Simulation summary

We ran hybrid DFT (HSE06) on antimony substituting for tantalum in Ta4N5 in I4/m, no. 87 (Sb doping level: 25%) and found that its near-Fermi-level density of states (DOS, window half-width ≈ 0.4 eV) is 0.168 states/eV per atom.